We ran rev-vdW-DF2 on a single Au adatom on α-cristobalite SiO2(101) with 4.9 F per nm² (without surface reaction) (remark: the same calculation in r2SCAN+rVV10 missed its lab check) and found that its binding energy against the free atom (positive if bound) is 0.19 eV.
When O atoms randomly occupying interstitial sites in rhodium aluminide (RhAl) (space group No. 221) (N_defects/N_sites = 2.8/100) is calculated with r2SCAN on PBEsol geometries, the rough share of the projected density of states at the Fermi level (on Rh) is 94 %, the rough share of the projected density of states at the Fermi level (on Al) is 5 % and the rough share of the projected density of states at the Fermi level (on O) is 2 %.
When the cleavage of the Si–Br bond in the Si(SiH3)3–Br cluster model of halogen-etched silicon by OH⁻ in aqueous solution (reactants plus 3 explicit H2O, etchant conc. 1 M, direct non-adduct route) is calculated with DLPNO-CCSD(T)/CBS//B3LYP-D4 plus ωB97M-V/SMD solvation (remark: this method missed its lab check), the Gibbs energy of the reactant complex relative to the separated reactants (25 °C) is 47.8 kJ/mol and the Gibbs energy of the product complex relative to the separated reactants (25 °C) is -84.2 kJ/mol.
When the gas-phase dissociative attachment of an electron to [GaF3]2 (ionic fragment: GaF3⁻, neutral fragment: GaF3) is calculated with PBE0-D3(BJ)//ωB97X-D3(BJ) (remark: not checked against measurements), the thermochemical threshold energy at 0 K is -0.20 eV.